Compound & Space group & Case & Functional & Result \\
\hline
Sc$_{2}$Ge$_{2}$S$_{7}$ & C2/m, No. 12 & - & PBEsol & formation energy -0.89 eV/atom \\
C$_{14}$H$_{10}$Br$_{2}$ & P2$_{1}$/c, No. 14 & under an applied pressure of 1.5 GPa & r2SCAN+D3(BJ) & calculated band gap 3.57 eV \\